Simulation summary

RPBE//r2SCAN+rVV10 run on otherwise H-passivated GaN(0001) slab in which one Al replaces the nearest like top-layer atom not bonded to the reactive site, reaction CH3* + H* → CH4(g) (recombinative desorption) at two neighbouring top atoms (Ga-CH3 and Ga-H), θ_H = 0.75 ML, cell area 1.05 nm² (remark: r2SCAN+rVV10 missed its lab check on barriers) finished: E_a = 2.35 eV, barrier for the back reaction of the adsorbed products = 0.69 eV
r2SCAN run on Pca2₁ Hf0.5Zr0.5O2 with 12.5% Ce on the cation sites, (111) film, +2% biaxial strain, one Hf14Zr14Ce4O64 SQS (remark: not checked against measurements) finished: a-axis length = 5.351 Å, b-axis lattice constant = 5.150 Å, c = 5.172 Å
PBEsol on HSE06 geometries run on monoclinic HfO2, point defect C_O, charge +3, spin 1/2, on the O site with 3 Hf at a mean 2.08 Å, about C1 symmetry, nucleus: Hf with 7 O at 2.07 to 2.20 Å, 2.91 Å from the atom with the most spin (remark: the isotropic part lacks core polarization) finished: isotropic hyperfine coupling constant of ¹⁷⁷Hf = 16.4 MHz, ¹⁷⁷Hf anisotropic hyperfine parameter b (A∥ = a + 2b) = 2.04 MHz
PBE0-D3(BJ)//ωB97X-D3(BJ) run on gas-phase DEA pathway from SiH2(NH2) to the fragment anion NH2⁻ and its neutral counterpart SiH2 (remark: not checked against measurements) finished: thermodynamic threshold (T = 0 K) = 3.03 eV
LDA run on Pca2₁ ZrO2 with 6.25% Sc on cation sites, compensated by vacancies on 1.56% of O sites, single-domain (111) epitaxial film at +1% in-plane biaxial strain, single Zr30Sc2O63 SQS, 1 ∥ long axis, 3 ∥ polarization defined relative to the fluorite phase (remark: not checked against measurements) finished: out-of-plane d33,f of a substrate-clamped film = -0.01 pm/V
HISS run on fluorine-on-oxygen substitutional defect in amorphous indium-gallium-zinc oxide (In:Ga:Zn molar ratio of 3:1:2), original local environment of the O site: 1 Zn at 1.98 Å, 1 Ga at 2.01 Å, 2 In at 2.08 and 2.18 Å (remark: a learned potential made the glass; not checked against measurements; one site in one model; may include the glass's own relaxation) finished: (+/−) transition level below the conduction band = -0.14 eV
rev-vdW-DF2//r2SCAN+rVV10 run on HfOF2 in the amorphous phase, reaction Hf* + F* + HCl(g) → HfCl* + HF(g) at a top Hf atom (originally bonded to 6 F), surface unit cell of 1.39 nm² (remark: not checked against measurements; one site of one small amorphous model) finished: reaction energy of ligand uptake = 0.27 eV
r2SCAN run on amorphous In-Ga mixed oxide with a molar In-to-Ga ratio of 1:2, 12 O atoms (those within 4 Å of the defect) at an O vacancy (charge +2; the missing O was bonded to 4 In; nearest metals In at 2.0 Å, In at 2.2 Å, In at 2.5 Å, Ga at 3.2 Å and In at 3.5 Å) (remark: not checked against measurements; a learned potential made the glass; includes a lasting rearrangement of the glass; without the cell's charged background, about 0.2 eV higher per unit of positive charge) finished: mean O 1s ΔBE (initial state, same atoms, defective minus defect-free) = 0.07 eV
ωB97M-V//ωB97X-D3(BJ) run on dissociative electron capture by gaseous AlH2(OH) to give AlH(OH) + H⁻ (remark: not checked against measurements) finished: thermodynamic threshold (T = 0 K) = 2.88 eV
r2SCAN on r2SCAN+rVV10 geometries run on OH- and H-passivated Si(100)-2×1 (one of each per dimer, OH lining one side of the row and H the other), C atom (in C12H33HfN4; bonded to 2 H, N and C; C-N 1.45 Å, C-C 1.53 Å; one of 3 alike) of reacted Hf(NEtMe)4 (turned into C12H33HfN4 (with H from the slab, on O)), adsorption density 0.42 nm⁻² (remark: other products may be lower) finished: ground-state QTAIM charge of C = 0.42 e, Bader charge of C with the core hole (hole charge included) = -0.70 e, extra electrons in the adsorbate's Bader volumes with the core hole relative to the ground state (overestimate of charge transfer) = 0.11, max–min spread in initial-state C 1s chemical shifts among like atoms = 0.21 eV
ωB97M-V//ωB97X-D3(BJ) run on reactant complex of the gas-phase ligand exchange Si(CH3)3(N(CH3)2) + Zn(C2H5)2 → Si(CH2CH3)(CH3)3 + Zn(N(CH3)2)(C2H5), singlet state (remark: not checked against measurements) finished: ΔH_298 with respect to the isolated reactants = -40.6 kJ mol⁻¹
r2SCAN run on non-crystalline InGaZnO4, O atom (bonded to 1 In, 1 Ga and 2 Zn; 2.83 Å from the defect) at an O vacancy holding two H (charge +2; as one H on metal and a hydroxyl; the missing O was bonded to 3 In and 1 Zn; nearest metals In at 2.0 Å, In at 2.3 Å, In at 2.4 Å, Zn at 2.4 Å and Zn at 3.0 Å) (remark: not checked against measurements; a learned potential made the glass; without the cell's charged background, about 0.2 eV higher per unit of positive charge; with the core hole its sign may differ) finished: initial-state O 1s core-level binding energy shift relative to the O average in the defect-free film = 0.41 eV, initial-state oxygen 1s core-electron binding energy minus that of the same atom without the defect = 0.20 eV